* LiGaB2O5 (space group No. 1): r²SCAN ion-clamped dielectric constant (r²SCAN) 2.33
* CdAl2SeS3 (space group Pc): r²SCAN ion-clamped dielectric constant (r²SCAN) 4.81
* Tl3SbS3 (space group No. 160): r²SCAN ion-clamped dielectric constant (r²SCAN) 8.13
* NaTl2RhF6 (space group No. 225): r²SCAN ion-clamped dielectric constant (r²SCAN) 3.11
* K2COS2·2H2O (space group No. 1): r²SCAN ion-clamped dielectric constant (r²SCAN) 2.71
* potassium octahydridotriborate (space group No. 63): r²SCAN ion-clamped dielectric constant (r²SCAN) 2.53
* delta-tripotassium hexafluoroaluminate: r²SCAN ion-clamped dielectric constant (r²SCAN) 1.91
* indium oxide chloride (space group No. 59): r²SCAN ion-clamped dielectric constant (r²SCAN) 3.45
* Li4SbS2Br3 (space group P21/m): r²SCAN ion-clamped dielectric constant (r²SCAN) 4.94
* vacancy-ordered double perovskite caesium hafnium chloride: r²SCAN ion-clamped dielectric constant (r²SCAN) 2.79
* Cs2KScF6 (space group No. 225): r²SCAN ion-clamped dielectric constant (r²SCAN) 2.22
* Li3AlP2 (space group No. 72): r²SCAN ion-clamped dielectric constant (r²SCAN) 6.76
* CsAuO2 (space group No. 229): r²SCAN ion-clamped dielectric constant (r²SCAN) 4.01
* KAg3S2 (space group No. 12): r²SCAN ion-clamped dielectric constant (r²SCAN) 6.92
* chalcopyrite-type BeSiP2: r²SCAN ion-clamped dielectric constant (r²SCAN) 8.68
* BiMg2AlS5 (space group No. 156): r²SCAN ion-clamped dielectric constant (r²SCAN) 6.06